Computed values

Compound	Space group	System	Functional	Remark	Result
MgSO4	Pmn21	Li substituting for Mg, 1 in 4	AM05	-	net spin magnetisation per cell 0.980 μ_B; maximum spin magnetic moment on a single atom 0.121 μ_B
MnCr2TeO8	Cmmm, No. 65	neutral chromium vacancy defect, 24-site supercell, all Δμ = 0 relative to the elemental phases	DFT-PBEsol	not the ground state	defect formation energy 5.3 eV
(0 0 1) Ti2Mo surface	I4/mmm, No. 139	18.9 Å thick layer	PET-OMAD-S (machine-learned potential)	-	surface energy σ 1.4 J/m2
Li2BaO2	P-3m1, No. 164	-	DFT-HSE06	-	computed energy band gap 4.6 eV
Co2VSiGe	Cmcm	-	DFT-r2SCAN	-	computed energy band gap 0.0 eV
SiC	P3m1, No. 156	substitutional tellurium on the silicon site (site 4 of 5), on 1 of 20 sublattice sites	DFT-HSE06	-	substitution energy E_sub 7.8 eV
SrIr2B2	Fddd, No. 70	substitutional gallium on the boron site, on 1 of 12 sublattice sites	rev-vdW-DF2	-	DOS within ~0.4 eV of EF 0.210 states/eV per atom
CaCuIn	P31m, No. 157	neutral copper on the indium site, 27 atoms per supercell	DFT-r2SCAN	-	DOS within ~0.4 eV of EF 0.522 states/eV per atom
NiSO4	Cmcm, No. 63	neutral nickel on the sulfur site, 36-site supercell, all Δμ = 0 relative to the elemental phases	N12	not the ground state; doubtful: it includes the strain energy of another functional's geometry	defect formation energy 6.3 eV
Pt3Al	P4/mbm	Ru substituting for Al, 1 in 8	DFT-PBEsol	-	unit cell dimension a 5.486 Å; length of lattice vector c 7.757 Å; mean dopant–neighbour distance over the 10 closest atoms 2.738 Å; ΔV_atom/V_atom 0.213 %
Fe4Co2PtNi	P4/mmm, No. 123	substitutional palladium on the platinum site, on 1 of 4 sublattice sites	OFR2	-	DOS within ~0.4 eV of EF 0.952 states/eV per atom; spin polarization ratio near the Fermi energy -50.18 %; net spin magnetisation per cell 59.33 μ_B; maximum spin magnetic moment on a single atom 2.710 μ_B
(1 1 0) NaLi2AsO4 surface	Pmn21, No. 31	8.4 Å thick layer	DFT-PBEsol	-	E_vac − E_CBM 1.5 eV